Calculations on a Zn atom (bonded to 4 O; 3.83 Å from the defect) at interstitial H (charge -1; as H on metal; nearest metals Ga at 1.6 Å, In at 2.6 Å, Zn at 2.7 Å, In at 3.4 Å and Ga at 3.6 Å) in low-density a-InGaZnO4 model with ρ = 4.75 g·cm⁻³ with LAK on r2SCAN geometries (remark: such values missed their lab check; a learned potential made the glass; usually not the lowest form at this charge) yield a ⁶⁷Zn quadrupolar coupling constant C_Q of 24.3 MHz.